Relaxed structures from a DFT study of the gas-phase protolysis Co(Me-amd)2 + HI → Co(Me-amd)I + HMe-amd; HMe-amd: N,N'-dimethylacetamidine, Me-amd: N,N'-dimethylacetamidinate

They can include metastable forms and fragments. Learned potentials proposed many of the starting structures.

A free molecule (4 C, 1 Co, 9 H, 1 I and 2 N atoms, quartet), relaxed in ωB97X-D3(BJ):
17
pbc="F F F"
Co 1.028 0.024 -2.011
C -0.185 2.414 -0.118
H 0.308 2.682 0.835
H -1.276 2.521 0.024
H 0.125 3.151 -0.871
N 0.182 1.092 -0.573
C -0.066 -0.011 0.131
C -0.753 0.002 1.467
H -0.183 0.627 2.171
H -0.857 -1.005 1.888
H -1.752 0.452 1.366
N 0.37 -1.093 -0.506
C 0.245 -2.44 0.005
H 0.775 -2.578 0.964
H 0.689 -3.136 -0.721
H -0.809 -2.74 0.147
I 2.158 0.038 -4.199

The products' complex (8 C, 1 Co, 19 H, 1 I and 4 N atoms, quartet), relaxed in ωB97X-D3(BJ):
33
pbc="F F F"
Co 0.842 0.339 0.127
C -1.793 -0.737 -0.355
H -1.445 -0.913 0.672
H -2.728 -0.155 -0.299
H -2.02 -1.719 -0.805
N -0.746 -0.027 -1.086
C -0.945 0.273 -2.338
C -2.224 -0.097 -3.045
H -2.361 -1.188 -3.019
H -2.241 0.232 -4.088
H -3.082 0.351 -2.521
N 0.003 0.928 -3.026
C -0.05 1.335 -4.417
H 0.896 1.842 -4.646
H -0.147 0.476 -5.101
H -0.869 2.045 -4.614
C -0.027 1.879 2.935
H -0.78 1.593 3.694
H 0.85 2.293 3.467
H -0.461 2.698 2.343
N 0.312 0.792 2.047
C 0.872 -0.338 2.466
C 1.15 -0.669 3.909
H 0.637 0.014 4.597
H 2.234 -0.6 4.095
H 0.845 -1.701 4.133
N 1.206 -1.154 1.469
C 1.948 -2.372 1.691
H 1.404 -3.092 2.333
H 2.938 -2.196 2.152
H 2.123 -2.867 0.724
I 2.807 1.58 -0.98
H 0.851 1.157 -2.513

The products' complex (8 C, 1 Co, 19 H, 1 I and 4 N atoms, quartet), relaxed in ωB97X-D3(BJ):
33
pbc="F F F"
Co 0.844 0.364 0.089
C -1.724 -0.894 -0.307
H -1.332 -1.047 0.707
H -2.683 -0.354 -0.22
H -1.923 -1.888 -0.742
N -0.739 -0.141 -1.079
C -0.987 0.119 -2.331
C -2.259 -0.339 -2.996
H -2.32 -1.437 -2.967
H -2.332 -0.013 -4.039
H -3.129 0.05 -2.446
N -0.095 0.812 -3.058
C -0.202 1.175 -4.457
H 0.71 1.725 -4.723
H -0.268 0.293 -5.115
H -1.063 1.834 -4.654
C -0.081 1.984 2.836
H -0.808 1.686 3.616
H 0.78 2.457 3.346
H -0.562 2.76 2.223
N 0.304 0.884 1.984
C 0.928 -0.193 2.46
C 1.202 -0.385 3.928
H 1.97 0.335 4.253
H 1.558 -1.398 4.154
H 0.296 -0.184 4.518
N 1.303 -1.038 1.506
C 2.107 -2.211 1.763
H 1.606 -2.935 2.433
H 3.093 -1.97 2.202
H 2.294 -2.727 0.811
I 2.756 1.589 -1.123
H 0.756 1.09 -2.575
